DFT results

formula	space group	case	theory	remark	result
wurtzite AlN	P63mc	Be on Al's site next to Ca on Al's site, in its lowest form at each charge	DD-r2SCAN	not checked against measurements	lowest principal value of the force dipole tensor at defect charge q = 0 (positive when it dilates the crystal) -0.5 eV; intermediate eigenvalue of the elastic dipole tensor in charge state 0 (positive for lattice expansion) 8.5 eV; largest principal value of the elastic dipole tensor in charge state 0 (positive for lattice expansion) 17.1 eV
Sc₂O₃ in the amorphous state	-	one H2 molecule, at one cell's bottleneck, in a ring of 4 Sc and 4 O atoms, centred 1.71 Å from the nearest atom of the undisturbed glass, closest contact H to O 1.76 Å	r2SCAN on r2SCAN+rVV10 geometries	not checked against measurements; a learned potential made the glass; for the intact gas, which may also react with the glass	permeation energy barrier ΔE_perm (top of the easiest pathway through the glass, with the free gas as zero) 1.91 eV; overall diffusion barrier along the optimal minimum-energy path (MEP) through the glass, referenced to the lowest-energy site 1.31 eV
InAlP2 (P-4m2) with Be on 12.5% of the Al sites (1.4×10²¹ cm⁻³)	-	ordered alloy, periodic array of neutral dopants, at the undoped r2SCAN lattice, no spin-orbit coupling	TASK on r2SCAN geometries	the same calculation in HSE06 missed its lab check	optical effective mass m*_opt of the dopant-free host with as many holes and a uniform neutralizing background 0.684 m_0; ħω_p (unscreened, undoped host with jellium background, equal hole density) 1.66 eV
B-doped silica glass with B/Si = 4/15 (simulated as Si₃₀B₈O₇₂)	-	reaction Si-O + NH3 → Si-NH2 + H-O of one molecule with one Si-O bond, representative scissile bond of 1.61 Å, attacked Si center 4-fold coordinated by O, departing O 2-fold by Si with a bond angle of 144°	PBE0-D3(BJ) on r2SCAN+rVV10 geometries	barely checked against measurements; the glass is a bond-switching model; probably about 0.2 eV too low, to judge by coupled cluster on molecules	E_TS (vs. free gas + empty glass) 1.59 eV; reaction barrier measured from the molecule's most stable state beside the bond 1.96 eV